formula & case & method & remark & result \\
\hline
hafnium-doped wurtzite Al₀.₇₅Sc₀.₂₅N (6.25% of the cation sites) with 2.08% compensating cation vacancies & zero stress, single Al₃₂Sc₁₂Hf₃N₄₈ SQS, lowest-energy unconstrained switching path found, 48 f.u. reversed & HSE06 on r²SCAN+rVV10 geometries & not checked against measurements & switching barrier 50.1 meV per formula unit \\
Pca2₁ Hf₀.₅Zr₀.₅O₂ with 6.25% Gd on cation sites, compensated by vacancies on 1.56% of O sites & (001)-oriented film at -1% epitaxial strain, biaxial, one Hf₁₅Zr₁₅Gd₂O₆₃ special quasirandom structure, uniform switching through the Pbcm phase, oxygen ions passing through the cation planes & DFT (r2SCAN) & not checked against measurements & switching barrier 151.4 meV per formula unit; energy of the reversed state relative to the start, with the dopants left in place 3.6 meV per formula unit; spontaneous polarization (half the charge switched along c) 66.8 μC/cm² \\
wurtzite Al₀.₇₅Sc₀.₂₅N with 16.7% Ga on the cation sublattice & (0001) film, equibiaxial strain +1%, one SQS realization (Al₂₈Sc₁₂Ga₈N₄₈), lowest unconstrained path found for polarization switching in 48 f.u. & HSE06 on r²SCAN+rVV10 geometries & not checked against measurements & switching barrier 74.0 meV per formula unit \\
wurtzite Al₀.₇₅Sc₀.₂₅N with 8.33% Y on the cation sublattice & (0001) film, equibiaxial strain -2%, one SQS realization (Al₃₂Sc₁₂Y₄N₄₈), lowest unconstrained path found for polarization switching in 48 f.u. & r²SCAN+rVV10 & not checked against measurements & switching barrier 69.0 meV per formula unit \\